[r²SCAN+rVV10] ThOsCl in P-3m1: density ρ = 9.64 g/cm³, energy relative to competing phases = 57 meV per atom, energy of cohesion = 6.62 eV per atom, electronic density of states at the Fermi level N(E_F) = 0.56 per eV per atom
[r²SCAN+U] monoclinic Ba3 Fe4 Mo1 O12 in C2: density ρ = 4.59 g/cm³, energy relative to competing phases = 23 meV per atom
[DFT (r2SCAN)] tetragonal silver(II) fluoride in I4̄m2: density ρ = 4.83 g/cm³, energy of cohesion = 2.70 eV per atom; vs expt.: AgF2 (orthorhombic, Pbca): density = 5.942 g/cm³
[r²SCAN+U] rhombohedral Cu1 Mn3 Ni1 O8 in R3m: density ρ = 5.00 g/cm³, energy relative to competing phases = 66 meV per atom, electronic density of states at the Fermi level N(E_F) = 0.29 per eV per atom
[DFT (r2SCAN)] orthorhombic As2 Co1 Ni4 in Pnnm: density ρ = 8.31 g/cm³, energy of cohesion = 4.21 eV per atom, electronic density of states at the Fermi level N(E_F) = 0.50 per eV per atom
[DFT (r2SCAN)] orthorhombic B2 Ca1 Ru1 in Pnma: density ρ = 5.45 g/cm³, energy relative to competing phases = 93 meV per atom, energy of cohesion = 5.53 eV per atom, electronic density of states at the Fermi level N(E_F) = 0.18 per eV per atom
[DFT (r2SCAN)] monoclinic LiCl·6H₂O in C2: density ρ = 1.61 g/cm³, energy relative to competing phases = 32 meV per atom, energy of cohesion = 3.52 eV per atom
[r²SCAN+U] monoclinic Cr2 F12 Rb4 Sc1 in Cm: density ρ = 4.04 g/cm³, energy relative to competing phases = 20 meV per atom
[DFT (PBE)] hexagonal Zn3 Zr5 in P6₃/mcm: density ρ = 6.80 g/cm³, energy relative to competing phases = 45 meV per atom, energy of cohesion = 4.46 eV per atom, electronic density of states at the Fermi level N(E_F) = 1.16 per eV per atom
[r²SCAN+rVV10] monoclinic Cl4 Li1 Mo1 in P2/c: density ρ = 3.23 g/cm³, energy relative to competing phases = 40 meV per atom, energy of cohesion = 3.66 eV per atom
[r²SCAN+rVV10] tetragonal potassium hexabromorhenate in I4/m: density ρ = 4.54 g/cm³, energy relative to competing phases = -81 meV per atom, energy of cohesion = 3.26 eV per atom; vs expt.: K2ReBr6 (J1_1 type, Fm-3m): density = 4.4 g/cm³ (X-ray density)
[r²SCAN+rVV10] monoclinic B7 Co4 Te2 W7 in Cm: density ρ = 12.50 g/cm³, energy relative to competing phases = 106 meV per atom, energy of cohesion = 6.69 eV per atom, electronic density of states at the Fermi level N(E_F) = 0.45 per eV per atom